Calculated properties

non-crystalline (Al2O3)0.739(HfO2)0.261 by r2SCAN+rVV10 (remark: a learned potential made the glass) => minimum thermal conductivity at room temperature (Cahill-Pohl model) 1.3 W/m·K, high-temperature minimum thermal conductivity (Cahill model) 1.6 W/m·K, longitudinal sound speed c_L 6.83 km s⁻¹, shear wave velocity 3.74 km s⁻¹
non-crystalline (In2O3)0.37(SnO2)0.342(ZnO)0.288 by r2SCAN+rVV10 (remark: a learned potential made the glass; this method failed its lab check; its conductivities tend to be low) => Allen-Feldman thermal conductivity at 600 K 0.903 W/m·K